orthorhombic ScMnFe in Imma / r2SCAN with spin–orbit coupling / anisotropy constant K 0.25 MJ/m³ / magnetocrystalline energy 0.037 meV per magnetic atom
triclinic C10H20MnO12 in P-1 / r2SCAN with spin–orbit coupling / anisotropy constant K 0.0021 MJ/m³ / magnetocrystalline energy 0.0047 meV per magnetic atom
La2FeN3 in Immm / r2SCAN with spin–orbit coupling / anisotropy constant K 0.069 MJ/m³ / magnetocrystalline energy 0.039 meV per magnetic atom
tetragonal Fe3Ni12Ga in P4/mmm / r2SCAN with spin–orbit coupling / anisotropy constant K -0.12 MJ/m³ / magnetocrystalline energy -0.0090 meV per magnetic atom
orthorhombic Fe4Ni in Fmmm / r2SCAN with spin–orbit coupling / anisotropy constant K 0.74 MJ/m³ / magnetocrystalline energy 0.053 meV per magnetic atom / anisotropy field 0.80 T / dimensionless magnetic hardness (κ) 0.42 / upper bound on (BH)_max 967 kJ/m³
monoclinic V2Ni3Ir4 in C2/m / r2SCAN with spin–orbit coupling / anisotropy constant K 0.45 MJ/m³ / magnetocrystalline energy 0.11 meV per magnetic atom
FeNi in P63/mmc / r2SCAN with spin–orbit coupling / anisotropy constant K -0.34 MJ/m³ / magnetocrystalline energy -0.023 meV per magnetic atom [experiment: FeNi (L1_0, P4/mmm): magnetic anisotropy constant = 1.3 MJ/m³ (298 K)]
orthorhombic Y2MnCo2 in Immm / r2SCAN with spin–orbit coupling / anisotropy constant K 0.48 MJ/m³ / magnetocrystalline energy 0.094 meV per magnetic atom
orthorhombic MnCo4Zn2 in Cmmm / r2SCAN with spin–orbit coupling / anisotropy constant K 0.010 MJ/m³ / magnetocrystalline energy 0.0011 meV per magnetic atom
cubic Tl2ReCl6 in Fm-3m / r2SCAN with spin–orbit coupling / anisotropy constant K 0.17 MJ/m³ / magnetocrystalline energy 0.25 meV per magnetic atom
orthorhombic Sc3FeC3 in Cmcm / r2SCAN with spin–orbit coupling / anisotropy constant K 0.023 MJ/m³ / magnetocrystalline energy 0.013 meV per magnetic atom
orthorhombic Mn6CoIr in Amm2 / r2SCAN with spin–orbit coupling / anisotropy constant K 1.51 MJ/m³ / magnetocrystalline energy 0.15 meV per magnetic atom / anisotropy field 4.1 T / dimensionless magnetic hardness (κ) 1.48 / upper bound on (BH)_max 172 kJ/m³